DFT results

We ran r2SCAN+rVV10 on La5BiSb4 (space group Immm) and found that its DOS at E_F with SOC is 0.11 per eV per atom.